Computed values

formula, space group, case, method, remark, result
(101)-oriented MnSi₂ surface, I4/mcm, 7.2 Å thick, PW91, doubtful, work function 4.69 eV
Ge₃Si₅, Cm, "neutral Ge-site vacancy (V_Ge) (next to 1 Ge and 3 Si), 32-site supercell, μ_Ge at the Ge-rich limit", GGA-PBEsol, doubtful: it includes the strain energy of another functional's geometry, defect formation energy 2.56 eV